Calculated properties

* Al-site-doped AlP (F-43m) with 3.8×10²⁰ Cd atoms per cm³ (1.56% of that sublattice), neutral dopants arranged periodically, fixed undoped r2SCAN cell, without spin-orbit interaction: LAK on r²SCAN geometries (remark: not checked against measurements; its carriers are neither clearly free nor bound) change in CBM energy due to doping, with the host atom cores as reference 0.026 eV, unfolded weight at the conduction band edge Ec 99 %, proportion of the CBM wavefunction residing on Cd 0.7 %, CBM spin splitting (minority − majority) 0.001 eV